r2SCAN predicts that an O atom (bonded to 1 In, 1 Ga and 1 Zn; 2.72 Å from the defect) at an O vacancy holding one H (charge -1; as H on metal; the missing O was bonded to 2 In and 1 Zn; nearest metals In at 1.8 Å, In at 1.9 Å, Zn at 2.2 Å, Ga at 2.8 Å and Ga at 3.0 Å) in amorphous InGaZnO4 (remark: not checked against measurements; a learned potential made the glass; the structure isn't a minimum in HSE06; it may ionize in a larger cell; metals trap two of the electrons, and in HSE06 such forms are almost never as stable as charge +1; without the cell's charged background, about 0.2 eV higher per unit of positive charge; with the core hole its sign may differ) has an initial-state O 1s binding-energy shift (relative to its element's mean in the defect-free film) of -0.98 eV and an initial-state O 1s binding-energy shift (relative to the same atom without the defect) of -0.10 eV.

rev-vdW-DF2 predicts that the band of the torsion of OH bonded to Si (one mode per cell) at the reacting site before the step Hf-O-H* + ZnEt2 → Hf-O-ZnEt* + C2H6 (earlier: HfCl4 binds at O-H and loses Cl as HCl, then H2O replaces the grafted group's Cl with OH, releasing HCl (three times)) on (101)-oriented alpha-cristobalite SiO$_{2}$ with 4.9 Q3 Si-OH surface sites per nm² (lateral cell size 1.6 nm²) (remark: such values missed their lab check in r2SCAN+rVV10) has a harmonic wavenumber of 798 cm-1.

r2SCAN predicts that $\mathrm{N_{i}}$ diffusion in cubic tantalum metal (Ta) in No. 229 (at the highest-energy saddle point for 3D diffusion, N coordinated by 4 Ta) has a shortest N-Ta distance of 2.02 Å, a distance of N from the nearest ideal Ta site of 1.85 Å and a length of N's hop of 1.65 Å.

r2SCAN on r2SCAN+rVV10 geometries predicts that intact adsorbed SiCl4 on AlN(10$\bar{1}$0) slab with each top Al terminated by a single NH$_{2}$ and each top N by a single H (at a coverage of 1.08/nm²) has a shift of the vacuum level by the adsorbate (relative to the adsorbate-free surface) of 2.50 eV.

CCSD(T)//ωB97X-D3(BJ) predicts that the gas-phase dissociative electron attachment e⁻ + CrO2H(NMe2) → Cr(O)H(NMe2) + O⁻ (remark: not checked against measurements; some of this molecule's thresholds have a large triples correction) has a thermochemical threshold energy at 0 K of 4.46 eV.

r2SCAN gives Co at the coincidence interface of Mo(110) with N-terminated WC-type TaN(0001) (substituting on the most open Mo site, one solute atom per 1.05 nm², matched at 15:14 surface cells, rotated by 0.4°, TaN strained by 1.4% and -0.7%) (remark: not checked against measurements; an idealized interface, with no sites tried inside the TaN) a segregation energy from a substitutional site in bulk Mo (negative if bound) of -0.08 eV.

PBEsol gives amorphous Ru60Mo15N25 (melt-quenched) (remark: a learned potential made the glass) a density of 10.6 g/cm³.

HSE06 gives zinc-site antimony in cubic zinc telluride (ZnTe) in No. 216 (most stable configuration of each charge state) (remark: not checked against measurements) a lowest principal value of the elastic dipole (positive if it expands the crystal) (charge 0) of 5.0 eV, a middle principal value of the elastic dipole (positive if it expands the crystal) (charge 0) of 8.0 eV and a highest principal value of the elastic dipole (positive if it expands the crystal) (charge 0) of 8.0 eV.